First-principles data

When LaBi2Te2F2 [R-3m] is calculated with r²SCAN+rVV10, the density is 7.63 g/cm³ and the cohesive energy is 4.35 eV/atom.
When Cu(OH)F [P212121, orthorhombic] is calculated with r²SCAN+rVV10, the spin polarisation of a current along its best direction is 0.0 %, the largest altermagnetic splitting is 0.00 eV, the mean altermagnetic splitting is 0.000 eV and the lead of the best altermagnetic order over the best other is -1.3 meV per magnetic atom.
We ran r2SCAN on NaFeSe2 [Pna21, orthorhombic] and found that its net magnetic moment is 0.0 μB/atom.
We ran r2SCAN on BaMgBi2 [Imm2] and found that its formation energy is -0.8 eV/atom.
We ran r2SCAN on Cs2TlSbCl6 [Fm-3m] and found that its net magnetic moment is 0.0 μB/atom.
We ran r2SCAN on Ba8LaCo [P-3m1, trigonal] and found that its formation energy is 0.0 eV/atom.
When NaLiTe [P63/mmc, hexagonal] (non-spin-polarized) is calculated with r2SCAN, the density is 3.51 g/cm³ and the cohesive energy is 2.77 eV/atom.
We ran r2SCAN on YBS3 [P21/c, monoclinic] and found that its formation energy is -1.4 eV/atom.
When Li3NiO3 [P42/mnm] is calculated with r2SCAN, the volume is 10 Å³/atom.
We ran r²SCAN+rVV10 on Sr2Cr(BO3)2 [C2/m, monoclinic] and found that its density is 4.54 g/cm³, its energy above competing phases is 100 meV/atom and its cohesive energy is 6.20 eV/atom.
We ran r2SCAN on Cs3BiF6 [R-3, rhombohedral] and found that its formation energy is -2.8 eV/atom.
When RbCoF3 [Pm-3m, cubic] is calculated with DFT (HSE06), the band gap of the HSE06 run from which G0W0 starts is 5.12 eV.
We ran r2SCAN on Li2PdO2 [I4/mmm, tetragonal] and found that its net magnetic moment is 0.2 μB/atom.
When Cs3Bi2Cl6F3 [P-3m1, trigonal] is calculated with r²SCAN+rVV10, the net magnetic moment is 0.0 μB/atom.
We ran RPBE on Zr5Al3B [P63/mcm, hexagonal] (compare: mixture) and found that its volume in RPBE is 19.34 Å³ per atom and its formation energy in RPBE is -0.479 eV per atom.
We ran r2SCAN on Co3ZnH [Pm-3m, cubic] and found that its volume is 9 Å³/atom.